Computed values

* gamma-titanium monohydride (P42/mmc), biaxial ε_∥ = -2.4%, (001) plane: MACE-MPA-0 (machine-learned potential) minimum optical phonon frequency ω_min at the Γ point (imaginary modes negative) 180.1 cm⁻¹
* Cs2AgInI6 (Fm-3m): GGA-PBE minimum optical phonon frequency ω_min at the Γ point (imaginary modes negative) -32.90 cm⁻¹
* Li2O3 (C2/m): SevenNet-l3i5 (machine-learned potential) minimum optical phonon frequency ω_min at the Γ point (imaginary modes negative) -215.6 cm⁻¹
* B2NP (P-6m2): MACE-MPA-0+D3(BJ) (machine-learned potential) minimum optical phonon frequency ω_min at the Γ point (imaginary modes negative) -269.2 cm⁻¹
* La6MgInC2 (P4/mmm): SevenNet-0 (machine-learned potential) minimum optical phonon frequency ω_min at the Γ point (imaginary modes negative) 38.70 cm⁻¹
* Pb5S2Se3 (R-3m): PET-OMat-S (machine-learned potential) minimum optical phonon frequency ω_min at the Γ point (imaginary modes negative) 22.77 cm⁻¹
* TaBiAs2O10 (Pm): MACE-MPA-0 (machine-learned potential) minimum optical phonon frequency ω_min at the Γ point (imaginary modes negative) -101.1 cm⁻¹
* InGaAlAs3 (P3m1), uniaxially strained by +1.5% along [11-20]: SevenNet-0 (machine-learned potential) minimum optical phonon frequency ω_min at the Γ point (imaginary modes negative) 42.93 cm⁻¹
* In3GaSe3S (P3m1): PET-OMat-S+D3(BJ) (machine-learned potential) minimum optical phonon frequency ω_min at the Γ point (imaginary modes negative) 18.08 cm⁻¹
* CdPb3O4 (P4mm): MACE-MPA-0+D3(BJ) (machine-learned potential) minimum optical phonon frequency ω_min at the Γ point (imaginary modes negative) 24.68 cm⁻¹
* TaSbSe5 (I4mm): MACE-MPA-0 (machine-learned potential) minimum optical phonon frequency ω_min at the Γ point (imaginary modes negative) -40.61 cm⁻¹
* NiCuAl2 (P4/mmm), keeping the RuCuAl2 lattice: SevenNet-0 (machine-learned potential) minimum optical phonon frequency ω_min at the Γ point (imaginary modes negative) -30.05 cm⁻¹
* LuNaSSe (I41md), +0.5% uniaxial strain along [110]: GGA-PBE minimum optical phonon frequency ω_min at the Γ point (imaginary modes negative) 52.00 cm⁻¹, ⟨ε_∞⟩ 6.083, static refractive index n(0) averaged over directions 2.466
* MgSiN2 (P3m1): GGA-PBE minimum optical phonon frequency ω_min at the Γ point (imaginary modes negative) 207.7 cm⁻¹, ⟨ε_∞⟩ 4.750
* MgZnO2 (P-4m2), +1.5% shear strain between [100] and [001]: GGA-PBE minimum optical phonon frequency ω_min at the Γ point (imaginary modes negative) 180.8 cm⁻¹, ⟨ε_∞⟩ 3.772
* Sn2GeSi (P3m1): LAK minimum optical phonon frequency ω_min at the Γ point (imaginary modes negative) 48.90 cm⁻¹
* L12 Pd3Au, +2% (110) biaxial strain, out-of-plane dimension fixed: r²SCAN minimum optical phonon frequency ω_min at the Γ point (imaginary modes negative) 107.0 cm⁻¹
* Sn6Ge5Si (Cm): PET-OMat-S (machine-learned potential) minimum optical phonon frequency ω_min at the Γ point (imaginary modes negative) 32.72 cm⁻¹
* Mg2Hg3Zn3S8 (P3m1): PET-OMAD-S (machine-learned potential) minimum optical phonon frequency ω_min at the Γ point (imaginary modes negative) 18.19 cm⁻¹
* Cd3S2Te (P3m1): CHGNet 0.3.0 (machine-learned potential) minimum optical phonon frequency ω_min at the Γ point (imaginary modes negative) 21.69 cm⁻¹
* Hf2PbSiO8 (I-4m2): MACE-MPA-0 (machine-learned potential) minimum optical phonon frequency ω_min at the Γ point (imaginary modes negative) -45.12 cm⁻¹
* HfZrN2 (P-6m2), +1.2% uniaxial strain along [0001]: GGA-PBE minimum optical phonon frequency ω_min at the Γ point (imaginary modes negative) 154.0 cm⁻¹
* GaSn (P63/mmc): PET-MAD-S 1.6 (machine-learned potential) minimum optical phonon frequency ω_min at the Γ point (imaginary modes negative) 81.50 cm⁻¹
* WMoN2 (Pmm2), uniaxially strained by +0.75% along [010]: r²SCAN minimum optical phonon frequency ω_min at the Γ point (imaginary modes negative) 95.71 cm⁻¹
* hexagonal gallium nitride, biaxial ε_∥ = +0.75%, (0001) plane: GGA-PBEsol minimum optical phonon frequency ω_min at the Γ point (imaginary modes negative) 139.3 cm⁻¹, ⟨ε_∞⟩ 5.899, static refractive index n(0) averaged over directions 2.429 [measured: unstrained GaN (hexagonal, P63mc): electronic permittivity = 5.35 (298 K); unstrained GaN (wurtzite, P63mc): refractive index = 2.4 (at 555 nm, 300 K)]
* wurtzite zinc telluride (P63mc): GGA-PBE minimum optical phonon frequency ω_min at the Γ point (imaginary modes negative) 43.03 cm⁻¹
* SnGe3 (P63mc), biaxial ε_∥ = -1%, (0001) plane: r²SCAN minimum optical phonon frequency ω_min at the Γ point (imaginary modes negative) 41.25 cm⁻¹
* Be4SeS3 (P-43m): r²SCAN minimum optical phonon frequency ω_min at the Γ point (imaginary modes negative) 188.9 cm⁻¹, ⟨ε_∞⟩ 5.107, static refractive index n(0) averaged over directions 2.260, Δn (n_e − n_o) 0.000
* SnGeSi6 (R3m): SevenNet-0 (machine-learned potential) minimum optical phonon frequency ω_min at the Γ point (imaginary modes negative) 107.8 cm⁻¹
* WS2 (tungsten disulfide), two-dimensional structure, +0.5% uniaxial strain along the shortest lattice vector: Stillinger-Weber (force field) minimum optical phonon frequency ω_min at the Γ point (imaginary modes negative) 276.6 cm⁻¹
* HgMgS2 (P3m1): GGA-PBEsol minimum optical phonon frequency ω_min at the Γ point (imaginary modes negative) 44.99 cm⁻¹
* AlC (P63/mmc): r²SCAN minimum optical phonon frequency ω_min at the Γ point (imaginary modes negative) 173.3 cm⁻¹